{"compound": "formation of [Si(C3H4O3)(OH)3]⁻ and H2O from [SiO(OH)3]⁻ and C3H6O3 in aqueous media", "system": "ligand, in any protonation state: L-lactate", "method": "PBE0-D3(BJ)/SMD//B3LYP-D4 with 12 explicit outer waters", "remark": "not checked against measurements, and ωB97M-V/SMD's mean absolute error on binding constants is 1.8 log units", "decadic logarithm of Keq at 25 °C": 4.0}
{"compound": "clean strained Ge(001)-(2×1), ε∥ = −1.5%", "system": "reaction PH3(g) → PH2* + H* (dissociative adsorption) at the two atoms of one dimer (bare Ge and bare Ge), slab model with a 2.48 nm² lateral cell", "method": "transition-state theory on rev-vdW-DF2//r2SCAN+rVV10", "remark": "r2SCAN+rVV10 missed its lab check on barriers", "decadic logarithm of the rate per available site in 1/s, from the gas phase over the barrier, at 1 Torr and 300 °C": 1.2, "decadic logarithm of the rate per available site in 1/s, from the gas phase over the barrier, at 1 Torr and 400 °C": 1.3, "decadic logarithm of the rate per available site in 1/s, from the gas phase over the barrier, at 1 Torr and 500 °C": 1.5, "lg(k/s⁻¹), adsorbed state → TS, at 300 °C": 5.0, "lg(k/s⁻¹), adsorbed state → TS, at 400 °C": 6.1, "lg(k/s⁻¹), adsorbed state → TS, at 500 °C": 6.9}
{"compound": "aqueous cleavage of the Si-O bond of SiF3-OSO2OH (a cluster model of SiO2 in sulfuric acid) by OH⁻", "system": "3 additional explicit water molecules, 1 M etchant, associative mechanism", "method": "PBE0-D3(BJ)/SMD//B3LYP-D4", "remark": "this method missed its lab check; the change with temperature is unreliable", "log10 of the reaction rate per bond in 1/s from the Eyring equation at 80 °C with 1 M etchant": 9.9}
{"compound": "single lutetium adatom on the lutetium-terminated (010) face of CrB-structured LuSi", "system": "most stable bulk-truncated termination", "method": "RPBE + transition-state theory with r2SCAN vibrations", "remark": "the same calculation in r2SCAN missed its lab check on pure metals' adatoms; uses lower magnetic states in which it wasn't relaxed; this ideal face wouldn't be stable in equilibrium", "log10 D of the defect itself, not weighted by its concentration, in cm²/s at 300 °C along [001]": -6.6, "log10(δD_s / cm³ s⁻¹) at 100 °C along [001], stoichiometric crystal": -45.3, "log10(δD_s / cm³ s⁻¹) at 300 °C along [001], stoichiometric crystal": -32.7, "log10(δD_s / cm³ s⁻¹) at 400 °C along [001], stoichiometric crystal": -29.3}
{"compound": "Ti/1H-MoSe2 monolayer with one upper-face Se monovacancy (one Ti atom, no substrate)", "system": "adsorbed from above", "method": "r2SCAN+rVV10", "remark": "this method missed its lab check", "signed height from the midplane of the layer, positive above [Å]": 1.83}
{"compound": "gas-phase reaction [ZrI4]2 → 2 ZrI4", "method": "CCSD(T)//PBE0-D3(BJ)", "remark": "not checked against measurements", "reaction enthalpy for dissociation at 298 K [kJ/mol]": 43.0}
{"compound": "heavily doped InGaZnO4 (R3m) in which 1.4×10²¹ hafnium atoms per cm³ replace 11.1% of the indium atoms", "system": "Ga/Zn layer-ordered crystal, periodic neutral dopants on Cs sites, pristine r2SCAN cell, no SOC", "method": "HSE06 on r2SCAN geometries", "remark": "not checked against measurements", "calculated host Eg without dopants [eV]": 2.995}
{"compound": "gaseous Co(SiH3)(CO)2", "system": "name: dicarbonyl(silyl)cobalt", "method": "PBE0-D3(BJ)//ωB97X-D3(BJ)", "remark": "not checked against measurements", "E(neutral) − E(anion) at the anion's equilibrium geometry [eV]": 2.57}